DFT results

WC predicts that Ga1 In2 P3(010) surface (space group Imm2) (18.2-Å-thick slab) has an EA of 4.06 eV.
DFT-PBE predicts that wurtzite Si₀.₅Ge₀.₅(11-20) surface (space group P6₃mc) (H-passivated thin film, t = 9.9 Å) has an EA of 3.28 eV.
DFT-PBE predicts that ordered Mg₀.₅Cd₀.₂₅Zn₀.₂₅O(110) surface (space group P4mm) (11.1-Å-thick slab) has an EA of 3.80 eV.
DFT-r2SCAN gives ordered AlP₀.₅As₀.₅(11-20) surface (space group P3m1) (11.8-Å-thick slab) an EA of 3.83 eV.